First-principles data

Calculations on gold (111) surface, bare before adsorption, with 1.1 × 10¹⁴ O atoms/cm² adsorbed (A = 0.87 nm² per surface cell) with r²SCAN+rVV10 (remark: this method missed its lab check on level shifts) yield a vacuum level relative to the Fermi level of 5.48 eV and a change in surface work function compared with the surface before modification of 0.21 eV.